Ir4InB4 (iridium indium boride) [#86] by DFT (r2SCAN) => Ir 5d orbital occupancy per atom 7.8, DOS-weighted average of E − EF over occupied Ir 5d states -4.02 eV, In 5s orbital occupancy per atom 1.0, DOS-weighted average of E − EF over occupied In 5s states -6.48 eV, In 5p orbital occupancy per atom 1.6, DOS-weighted average of E − EF over occupied In 5p states -4.74 eV
Nb3AsSe3 [P63/m] by DFT (r2SCAN) => Se 4p orbital occupancy per atom 4.3, DOS-weighted average of E − EF over occupied Se 4p states -3.81 eV
Cs2YbInI6 (cesium ytterbium indium iodide) [#225] by r²SCAN+rVV10 => Cs 5p orbital occupancy per atom 6.0, DOS-weighted average of E − EF over occupied Cs 5p states -8.94 eV, Yb 5d orbital occupancy per atom 1.9, Yb 4f orbital occupancy per atom 13.6, DOS-weighted average of E − EF over occupied Yb 4f states -0.81 eV, In 5s orbital occupancy per atom 1.6
Y2RuPdGa4 intermetallic [#38] by DFT (r2SCAN) => Y 4d orbital occupancy per atom 2.0, DOS-weighted average of E − EF over occupied Y 4d states -2.50 eV, Ru 4d orbital occupancy per atom 7.5, DOS-weighted average of E − EF over occupied Ru 4d states -1.87 eV, Pd 4d orbital occupancy per atom 9.2, DOS-weighted average of E − EF over occupied Pd 4d states -3.64 eV
Zr2PtGa3 [Fmmm] by DFT (r2SCAN) => Zr 4d orbital occupancy per atom 3.1, DOS-weighted average of E − EF over occupied Zr 4d states -2.46 eV, Pt 5d orbital occupancy per atom 8.9, DOS-weighted average of E − EF over occupied Pt 5d states -3.98 eV, Ga 4s orbital occupancy per atom 1.0, DOS-weighted average of E − EF over occupied Ga 4s states -7.52 eV
Ba5Er8Zn4O21 (barium erbium zinc oxide) [#87] by DFT (r2SCAN) => O 2p orbital occupancy per atom 5.1, occupied O 2p band center relative to the valence band maximum -1.96 eV
K2MoCl2F4 [C2/m] by r²SCAN+U => K 3p orbital occupancy per atom 6.0, occupied K 3p band center relative to the valence band maximum -11.85 eV, Mo 4d orbital occupancy per atom 3.6, occupied Mo 4d band center relative to the valence band maximum -3.63 eV, Cl 3p orbital occupancy per atom 5.6, occupied Cl 3p band center relative to the valence band maximum -1.85 eV
Sr3US7 (strontium uranium sulfide) [#44] by r²SCAN+rVV10 => U 6d orbital occupancy per atom 2.4, U 5f orbital occupancy per atom 2.9, occupied U 5f band center relative to the valence band maximum -0.96 eV, S 3p orbital occupancy per atom 4.7, occupied S 3p band center relative to the valence band maximum -3.22 eV